Simulation summary

an isolated pair of neutral K and Rh atoms, lowest electronic state found, head-on collision, by centre-of-mass energy by scalar-relativistic PBE0 (remark: not checked against measurements) => closest-approach distance at 1000 eV 0.575 Å, closest-approach distance at 3000 eV 0.3927 Å
the reaction RuOF4* + B* → RuOF3* + BF* on Ru(0001) by harmonic transition-state theory on RPBE//rev-vdW-DF2 (remark: a lower path, on which other bonds change too, may exist) => common logarithm of the rate constant of the forward reaction in s⁻¹ per site, at 200 °C and unit coverages 2.7, common logarithm of the rate constant of the forward reaction in s⁻¹ per site, at 300 °C and unit coverages 4.5, common logarithm of the rate constant of the forward reaction in s⁻¹ per site, at 400 °C and unit coverages 5.8, log10 of the reverse reaction rate per site in s⁻¹ at unit coverages and 300 °C -14.6
Ba + Hf system (two neutral atoms in free space), different orbitals for different spins, lowest state found by scalar-relativistic CCSD(T) (remark: unlike r2SCAN's) => number of spin-up minus spin-down electrons with the atoms 0.7 Å apart 2, number of spin-up minus spin-down electrons with the atoms 2 Å apart 0.00, number of spin-up minus spin-down electrons with the atoms 2.2 Å apart 0.00, number of spin-up minus spin-down electrons with the atoms 2.4 Å apart 0.00, number of spin-up minus spin-down electrons with the atoms 2.6 Å apart 0.00
an O vacancy near the interface of amorphous HfO2 on amorphous In3GaZn2O8, 0.7 Å into the amorphous In3GaZn2O8 from interface 2, at a site bonded to 1 Hf + 3 In by HSE06 (remark: one site in one model; shallow levels aren't counted; a lower structure may be missing) => only stable charge state within the gap of amorphous In$_{3}$GaZn$_{2}$O$_{8}$ 2 e
P substituting for Cu at the coincidence interface of Al-terminated θ-CuAl2(001) with two sheets of graphene, one solute atom per 1.08 nm², matched at 3:20 surface cells, rotated by 15°, graphene strained by 3.5% and -0.4% by r²SCAN+rVV10 (remark: the same calculation in r2SCAN missed its lab check; an idealized interface, with no sites tried inside the graphene) => Rice-Wang change in work of separation per solute atom, solute on the CuAl$_{2}$ fracture surface (negative if embrittling) -0.38 eV, change in work of separation per unit area, solute on the CuAl$_{2}$ fracture surface -0.06 J/m^2
Mo(321) with adsorbed SiH$_{3}$OH by RPBE//rev-vdW-DF2 (remark: the same calculation in rev-vdW-DF2 missed its lab check; some starts fell apart, so it may be short-lived) => energy of adsorption (negative = exothermic) -1.67 eV, formation energy (gas-phase references: H$_{2}$O, SiH$_{4}$, H$_{2}$) -2.17 eV
EtOH adsorbed on bare TiN(111), ending in Ti, coverage 1.08 per nm², intact by r²SCAN+rVV10 (remark: the slab's magnetism is unchecked; the slab's magnetism is probably much exaggerated; at best metastable, as a reacted form is lower in r2SCAN+rVV10) => energy cost of deforming the surface to its adsorbed geometry 0.04 eV, adsorbate contribution to the deformation energy 0.09 eV, interaction energy of the deformed adsorbate and surface -1.30 eV, adsorption energy contribution from nonlocal vdW correlation -0.29 eV
amorphous indium gallium zinc oxide with an atomic ratio of In:Ga:Zn = 1:3:6, Zn atom (bonded to 4 O at 1.93 to 2.09 Å), no defects, quench #2 by LAK on r²SCAN geometries (remark: such values missed their lab check; a learned potential made the glass) => ⁶⁷Zn C_Q 24.4 MHz
dimerized Si(100)-(2×1) surface saturated with one H atom per dimer atom, Si3H8 adsorbed, A = 1.18 nm² per cell by ωB97M-V//r²SCAN+rVV10 (remark: not checked against measurements) => molecular ΔE$_{ads}$ (negative for binding) -0.62 eV
polar orthorhombic (Pca21) Hf0.5Zr0.5O2 with Al on 6.25% of the cation sites and compensating vacancies on 1.56% of the O sites, clamped to the polar phase's (001) plane at -3% biaxial strain, in its own lowest orientation, one quasi-random Hf15Zr15Al2O63 cell by LDA (remark: not checked against measurements) => energy relative to the polar o-phase (Pca2_1) film -58.1 meV per formula unit
polar Pca2₁ phase of Hf$_{0.5}$Zr$_{0.5}$O$_{2}$ with 6.25 cat.% Ce, (001) film, -1% biaxial strain, Hf$_{15}$Zr$_{15}$Ce$_{2}$O$_{64}$ SQS cell, single domain, axis 1 = long axis, axis 3 ∥ P (fluorite reference) by LDA (remark: not checked against measurements) => C11 432 GPa, C22 405 GPa, C33 402 GPa, C23 149 GPa, C13 147 GPa, C12 191 GPa
addition reaction MoOCl$_{4}$ + N$_{2}$H$_{4}$ → Mo(NH$_{2}$NH)(OH)Cl$_{4}$ in the gas phase by transition-state theory with Eckart tunneling on PW6B95-D3(BJ)//ωB97X-D3(BJ) (remark: not checked against measurements; may be far slower at low pressure) => decadic logarithm of the reaction rate constant in cm³ per molecule per second at 100 °C in the high-pressure limit -20.5, decadic logarithm of the reaction rate constant in cm³ per molecule per second at 200 °C in the high-pressure limit -19.5, decadic logarithm of the reaction rate constant in cm³ per molecule per second at 300 °C in the high-pressure limit -18.8, decadic logarithm of the reaction rate constant in cm³ per molecule per second at 400 °C in the high-pressure limit -18.2